{"compound": "tetragonal LuNi2Sb2Y", "space_group": "P-4m2", "method": "HISS", "remark": "doubtful: it includes the strain energy of another functional's geometry", "energy relative to the composition-weighted average of YNiSb and LuNiSb in their F-43m forms [meV per atom]": 2.351}